| formula | symmetry | system | theory | result |
|---|---|---|---|---|
| Na$_{2}$In$_{2}$TeSe$_{3}$ | #5 | - | DFT (LDA) | computed VBM–CBM gap 1.19 eV |
| Hf$_{2}$BSe | #160 | cell parameters taken from Hf$_{2}$CSe | DFT-r2SCAN | DOS within ~0.2 eV of E$_{F}$ 0.371 states/eV per atom; avg. Fermi velocity v$_{F}$ 4.779 10⁵ m/s; ħω_p (directional average) 3.890 eV; intraband plasma energy for polarisation parallel to the basal plane 4.434 eV; ħω_p,c 2.462 eV; ρ × λ (directional average) 16.32 10⁻¹⁶ Ω m² |
| LaYInAl | F-43m | on the lattice of LaYInZn | DFT-HSE06 | lowest q = 0 optical phonon frequency ν$_{opt}$ (minus sign if imaginary) 126.1 cm⁻¹ |
| SnGeS$_{4}$ | #4 | - | DFT-r2SCAN | enthalpy of formation -0.35 eV atom⁻¹ |